Calculations on SrAu2SnS4 (100) (I222, no. 23) (16.2 Å slab) with HSE03 yield an electron affinity of 4.24 eV.

Calculations on the (101) surface of NaAlH4 (I41/a) (4.5 Å film) with HISS yield an electron affinity of 1.20 eV.

With optB88-vdW, we obtain for Sr2MgBi2 (110) (Cmc21, no. 36) (14.1 Å slab) an electron affinity of 2.10 eV.

With r²SCAN, we obtain for Cs2PbF2Cl2 (100) (I4/mmm, no. 139) (9.7 Å slab) an electron affinity of 1.20 eV.

Calculations on Ga2Al2BAs5 (11-20) (R3m, no. 160) (7.8 Å slab) with PBEsol yield an electron affinity of 4.27 eV.

With MS0, we obtain for ordered Ba0.5Sr0.5Te (110) (P4/mmm, no. 123) (6.8 Å slab) an electron affinity of 2.14 eV.

With SOGGA, we obtain for an atomically thin sheet of AsP an electron affinity of 4.05 eV.

With r²SCAN, we obtain for the (11-20) surface of HNiOCl (P63mc) (8.3 Å film) an electron affinity of 4.90 eV.

Calculations on a film with its surfaces parallel to the (100) planes of Na2Tl3Br5 (~13 Å thick, indexed on the ordered crystal's axes) with HSE06 yield an electron affinity of 2.70 eV.

Calculations on an atomically thin sheet of ordered In0.5Ga0.5Se (P3m1, no. 156) (N = 3 layers) with r²SCAN (remark: doubtful) yield an electron affinity of 4.26 eV.

With r²SCAN, we obtain for Pb5HgTe6 (010) (C2/m, no. 12) (20.3 Å slab) an electron affinity of 4.43 eV.

Calculations on YSc2N3 (100) (P4/nmm, no. 129) (9.8 Å slab) with HLE16 yield an electron affinity of 2.83 eV.